At the PBEsol level, the band of the antisymmetric Si-O stretch of O bonded to two Si (one mode per cell) at the reacting site after the step O-H* + SiMe2(NMe2)2 → O-SiMe(NMe2)2* + CH4 on α-cristobalite SiO2(101) surface with 4.9 single silanol groups per nm² (A_cell = 1.6 nm²) (remark: not checked against measurements; the product may have lower forms) shows an infrared intensity per cell for polarization perpendicular to the surface of 300 km/mol.